Computed values

cation–anion codoped Pca2₁ ZrO2 (La on 3.12% of cation sites, F on 1.56% of anion sites), fully relaxed, single Zr31LaO63F SQS by r2SCAN+rVV10 => volume per cation site 34.31 Å³, mean polar displacement of the anions from their fluorite sites 0.284 Å
NiSi2 [Fm-3m, #225], freestanding 0.47-nm-diameter nanowire oriented along the [110] direction, modeled as a periodic Ni2Si3 cell of 5 atoms by DFT (r2SCAN) (remark: magnetic here, unlike the bulk, perhaps spuriously; its moments gain little, and may vanish with more k-points) => largest atomic magnetic moment 0.18 μB, lowest atomic magnetic moment (negative if opposed to the largest) 0.01 μB, net sum of the atomic magnetic moments (per 5-atom cell) 0.34 μB
sublimation Zr2(acac)2(OiPr)6(s) → Zr2(acac)2(OiPr)6(g), crystalline molecular solid, P-1 symmetry, primitive-cell Z = 1 by rev-vdW-DF2 (remark: this method missed its lab check on differences between like compounds; the volume may be wrong, to judge by measurements; this functional's sublimation energies depend on the pseudopotentials) => static sublimation energy (no vibrations) 165.5 kJ/mol, sublimation enthalpy at 298 K 163.7 kJ/mol, energy to separate the crystal into unrelaxed molecules 172.6 kJ/mol, energy change of a free molecule on relaxing from its shape in the crystal -7.1 kJ/mol
amorphous InGaZnO4, O atom (bonded to 2 In and 1 Zn; 3.22 Å from the defect) at an O vacancy holding one H (charge +1; as H on metal; the missing O was bonded to 2 In and 1 Ga; nearest metals Ga at 1.8 Å, In at 2.2 Å, In at 3.0 Å, Ga at 3.7 Å and Ga at 3.7 Å) by DFT (r2SCAN) (remark: such values missed their lab check; a learned potential made the glass) => quadrupole coupling C_Q of ¹⁷O 4.94 MHz, field-gradient asymmetry η 0.30
the aqueous cleavage of the Ga-N bond of Ga(OH)2(H2O)-NHGa(OH)2(H2O) (a cluster model of GaN) by H3PO4, 3 further explicit waters, etchant at 1 mol/L, a path on which the metal first binds the new group by r2SCAN-D4/SMD//B3LYP-D4 (remark: this method missed its lab check; the metal has fewer neighbors than in many solids, so may react far more easily than its film; the metal may hold too few waters; ωB97M-V's barriers on metals are below measured ones; forms with a further bridge, which can be much lower, were left out) => Gibbs energy barrier at 25 °C (largest rise from the reactants or any minimum reached first) 68.1 kJ/mol, log10 of the Eyring rate per bond in s⁻¹ (25 °C, 1 mol/L of etchant) 0.9
H-doped perovskite CaTiO3 (2 interstitial H, 1 Ca-site vacancy in 8 formula units), lowest-energy configuration found, zero stress, space group P1, pseudocubic axes a ≤ b ≤ c, single-domain response at 0 K and constant strain by DFT-PBEsol (remark: the same calculation in r2SCAN+rVV10 missed its lab check; seems to include a switch that may be irreversible; the cell is polar, so this may be a frozen ferroelectric's response; r2SCAN+rVV10 overestimates undoped CaTiO3's permittivity) => permittivity between fields of ±1 MV/cm (along b) 174, polarization induced by 1 MV/cm (along b, in the stiffer sense) 10.73 μC/cm², energy density stored at 1 MV/cm (along b, in the stiffer sense) 4.55 J/cm³, polarization induced by 1 MV/cm (along b, in the softer sense) 19.96 μC/cm², energy density stored at 1 MV/cm (along b, in the softer sense) 8.95 J/cm³
SF6 adsorbed on the clean InP(110) surface, coverage 0.68 per nm², reacted: split into SF3 (unbound), 2 × F (on In) and F (on P), 3 S-F bonds opened by RPBE-D3//r2SCAN+rVV10 (remark: the same calculation in r2SCAN+rVV10 missed its lab check; other products may be lower) => reactive adsorption energy from the gas (negative if exothermic) -2.80 eV
the gas-phase dissociative electron attachment e⁻ + Ta(SiH3)F4 → TaF4 + SiH3⁻ by B2GP-PLYP-D3(BJ)//ωB97X-D3(BJ) (remark: not checked against measurements) => thermochemical threshold energy at 0 K 1.14 eV
substitutional F on the O site in amorphous Ga-Zn-O (Ga:Zn = 5:1), site: O, original bond lengths: O–Ga 1.90 and 1.92 Å, O–Zn 2.01 and 2.12 Å by hybrid DFT (HSE06) (remark: a learned potential made the glass; not checked against measurements; one site in one model) => transition level below conduction band (+1/-1) -0.13 eV
clean C54-TiSi2(001), reaction [CH3O]* + Hf(NMe2)4 → NMe2* + [CH3O]Hf(NMe2)3 (Hf(NMe2)4 = tetrakis(dimethylamido)hafnium) at a full inhibitor layer of trimethoxy(propyl)silane (bound by Si(nPr)(OMe)3 → SiC5H13O2* + CH3O*; 1.3 per nm²), supercell area 1.57 nm², p_gas = 10 Pa by transition-state theory on r2SCAN+rVV10 (remark: not checked against measurements; a higher saddle may lie on the way; an unconfirmed saddle; the separated products may be too high; the slab has a lower form; with estimated vibrations) => log10 of the net rate per site in s⁻¹, ignoring competing reactions (150 °C) -12.1, log10 of the net rate per site in s⁻¹, ignoring competing reactions (250 °C) -11.1, log10 of the net rate per site in s⁻¹, ignoring competing reactions (350 °C) -10.5
bare molybdenum(110), reaction Mo(cht)(CO)3 → Mo(cht)(CO)3* (between the inhibitors; Mo(cht)(CO)3 = tricarbonyl(cycloheptatriene)molybdenum) at a full inhibitor layer of (dimethylamino)trimethylsilane (bound by SiMe3(NMe2) → SiC5H14N* + ½ H2; 2.0 per nm²), 1.54 nm² periodic slab model by r2SCAN+rVV10 (remark: not checked against measurements; the inhibitors move aside, over an unknown barrier; the top may be a constrained point on the way into the layer) => transition-state energy (relative to the separated reactants) -0.25 eV, activation barrier (from the adsorbed state) 0.34 eV
O on As's site in free-standing monolayer arsenene (buckled honeycomb) by hybrid DFT (HSE06) (remark: such sites, shapes and spins missed their lab check) => net spin moment (charge -1) 0.0 μB, distance from the O atom to its nearest neighbour, As (charge -1) 1.84 Å, Bader charge of the O atom (charge -1) -1.19 e